At the hybrid DFT (HSE06) level, HgTl2Br4(100) (C2/m) (11.8 Å film) shows a theoretical Eg^dir of 2.853 eV.
At the hybrid DFT (HSE06) level, a neutral native In interstitial in InAgLi2Cl6 (R3) (30-atom cell, from the pure elements) (remark: doubtful: it includes the strain energy of another functional's geometry) shows a formation energy of 1.76 eV.